Calculations on CaZrSiGeO$_7$ (P1) with HSE06+BSE yield a binding energy of the lowest direct exciton of 0.993 eV, an energy of the lowest bright exciton of 5.443 eV and a refractive index at 589 nm with excitons of 1.895.
With HSE06+BSE, we obtain for RbLiMoO4 (P63) a binding energy of the lowest direct exciton of 3.153 eV, an energy of the lowest bright exciton of 4.205 eV and a refractive index at 589 nm with excitons of 1.720.